Calculated properties

substitutional Cu–V_Al pair diffusion along the Σ3 (111)[11̄0] symmetric tilt grain boundary in CsCl-type RhAl
functional: RPBE
remark: not checked against measurements
segregation energy from the same defect in bulk RhAl (negative if bound): -0.64 eV